Computed values

Task: estimate the hybrid DFT (HSE06) result for a (010)-oriented surface of orthorhombic Ru3Ga2Al (space group Cmmm) (12.7 Å film).
Answer: calculated electronic band gap 0.00 eV

Task: estimate the DFT (PBEsol) result for the (100) surface of SrMoO4 (space group Cmcm) (7.6 Å film).
Answer: calculated electronic band gap 4.12 eV

Q: What does hybrid DFT (HSE06) give for a (001)-oriented surface of tetragonal PtNi2 (space group I4_1/amd) (11.0 Å film)?
A: The calculated electronic band gap is 0.00 eV.

Task: estimate the hybrid DFT (HSE06) result for NaLi2Rh3S6 (space group R-3).
Answer: calculated electronic band gap 2.11 eV

Q: What does hybrid DFT (HSE06) give for tetragonal BaGeAs2 (space group I-42d)?
A: The calculated electronic band gap is 0.62 eV.

Task: estimate the vdW-DF3-opt1 result for a (110)-oriented surface of tetragonal VNiGa (space group I4mm) (3.8 Å film).
Answer: calculated electronic band gap 0.00 eV

Task: estimate the DFT (PBEsol) result for BaSb2B2O7 (space group R32).
Answer: calculated electronic band gap 2.34 eV

Task: estimate the HSEsol result for a (110)-oriented surface of tetragonal RuPt (space group P4/nmm) (7.6 Å film).
Answer: calculated electronic band gap 0.00 eV

Task: estimate the DFT (r2SCAN) result for monoclinic Ba3Pd7In2 (space group C2/m).
Answer: calculated electronic band gap 0.00 eV

Task: estimate the hybrid DFT (HSE06) result for a (100)-oriented surface of orthorhombic Sr2ZnPAs (space group Cmc2_1) (6.3 Å film).
Answer: calculated electronic band gap 0.76 eV

Q: What does r²SCAN+SOC give for a (100)-oriented surface of tetragonal ZrTiCu (space group I4mm) (9.2 Å film)?
A: The calculated electronic band gap is 0.00 eV.

Task: estimate the hybrid DFT (HSE06) result for a (100)-oriented surface of orthorhombic CoNi3Al3 (space group Imm2) (5.3 Å film).
Answer: calculated electronic band gap 0.00 eV

Task: estimate the HISS result for a (100)-oriented surface of monoclinic Ga5P2As2Sb (space group C2) (17.9 Å film).
Answer: calculated electronic band gap 1.75 eV

Q: What does hybrid DFT (HSE06) give for a (11-20)-oriented surface of hexagonal AgIn3 (space group P-6m2) (9.7 Å film)?
A: The calculated electronic band gap is 0.00 eV.

Task: estimate the HSE03 result for a freestanding sheet of monoclinic Sc2Bi2Sb2Te9 (space group Cm) (1 layer).
Answer: calculated electronic band gap 1.27 eV

Task: estimate the hybrid DFT (HSE06) result for BeCu2SiSe4 (space group Amm2) (remark: doubtful).
Answer: calculated electronic band gap 0.24 eV

Task: estimate the WC result for a (110)-oriented surface of monoclinic TiNb2C2 (space group C2/c) (17.8 Å film).
Answer: calculated electronic band gap 0.00 eV

Task: estimate the hybrid DFT (HSE06) result for a slab model of the (001) surface of SrCa4Au2 (about 8 Å thick (on the ordered crystal's own axes), with Ba for the outermost Ca).
Answer: calculated electronic band gap 0.00 eV

Q: What does SG4 give for a (100)-oriented surface of monoclinic TiTa2Nb2 (space group C2/m) (13.4 Å film)?
A: The calculated electronic band gap is 0.00 eV.

Q: What does hybrid DFT (HSE06) give for orthorhombic Sc2NiAs (space group Amm2)?
A: The calculated electronic band gap is 0.00 eV.

Task: estimate the HISS result for a (111)-oriented surface of fluorite-type RaF2 (11.0 Å film).
Answer: calculated electronic band gap 8.30 eV

Task: estimate the HISS+SOC result for triclinic Cu2ZnGeS2Te2 (space group P1).
Answer: calculated electronic band gap 1.41 eV

Q: What does hybrid DFT (HSE06) give for tetragonal PdNi2Ge2Si (space group P4mm)?
A: The calculated electronic band gap is 0.00 eV.

Task: estimate the hybrid DFT (HSE06) result for a (100)-oriented surface of orthorhombic YAsO (space group Imm2) (9.8 Å film).
Answer: calculated electronic band gap 0.00 eV

Q: What does HSE12s give for tetragonal La4YGa5 (space group P4/mmm)?
A: The calculated electronic band gap is 0.00 eV.

Q: What does N12 give for a (10-10)-oriented surface of trigonal MgAgCl3 (space group P-31m) (22.7 Å film)?
A: The calculated electronic band gap is 3.33 eV.

Q: What does DFT (PBEsol) give for a (100)-oriented surface of tetragonal TiAgAl2 (space group I-4m2) (5.8 Å film)?
A: The calculated electronic band gap is 0.00 eV.

Q: What does DFT (LDA) give for orthorhombic MgPb2S3 (space group Immm)?
A: The calculated electronic band gap is 0.54 eV.

Task: estimate the hybrid DFT (HSE06) result for orthorhombic Pb4Sn2S2TeSe3 (space group Amm2) (remark: doubtful: the cells may differ in a second way, such as a distortion that only some of them made, so their differences needn't come from the stated change).
Answer: calculated electronic band gap 1.16 eV

Q: What does BEEF-vdW give for a slab model of the (110) surface of Zr4FeAg (about 9 Å thick, with Ta for the outermost Zr)?
A: The calculated electronic band gap is 0.00 eV.

Task: estimate the HISS result for a slab model of the (010) surface of AgCo2NiF8 (about 10 Å thick (on the ordered crystal's own axes), with Cl for the outermost F).
Answer: calculated electronic band gap 0.00 eV

Q: What does DFT (r2SCAN) give for a (10-11)-oriented surface of rhombohedral Au7Ag6 (space group R-3m) (13.9 Å film)?
A: The calculated electronic band gap is 0.00 eV.